r2SCAN predicts that the (100) surface of La2NiCuGe4 [Amm2] (ending in LaNiGe2 over LaCuGe2) has a work function of 3.8 eV.
r2SCAN gives the (001) facet of LaVOSe2 [C2/m, #12] (terminated by half a layer of Se, with half a layer of V, half a layer of Se and LaSe beneath) a work function of 5.4 eV.